DFT results

1. α-alumina, Y–vacancy complex (Y_Al–V_O), charge +1, spin 1/2, about C1 symmetry, nucleus: Al with 5 O at 1.79 to 1.98 Å, 2.94 Å from the atom with the most spin: HSE06 (remark: the isotropic part lacks core polarization) smallest-magnitude principal component of A(²⁷Al) 39.8 MHz, intermediate-magnitude principal component of A(²⁷Al) 40.0 MHz, largest-magnitude principal value of the ²⁷Al hyperfine tensor 64.4 MHz